[DFT (r2SCAN)] Ca4GeTe5 (space group I4/mmm) (remark: without LO-TO splitting): highest phonon wavenumber at q = 0 (without LO–TO splitting) = 191 cm⁻¹
[SevenNet-0 (machine-learned potential)] In₃PAsSb (space group Cm): E_f = -0.16 eV per atom